Calculated properties

monolayer antimonene on RhTe2 by r2SCAN+rVV10 -> unrelaxed W$_{sep}$ 0.414 J/m^2, vertical separation d$_z$ at the interface 3.05 angstrom, WF of the contact 5.22 eV, E$_{vac}$(with sheet) − E$_{vac}$(without sheet) -0.884 eV
P21/m HfS3(001) on P21/c TaON(100) by r2SCAN+rVV10 with HSE06 band edges -> VBO (film relative to the substrate) 1.01 eV, CBO (film relative to the substrate) -0.128 eV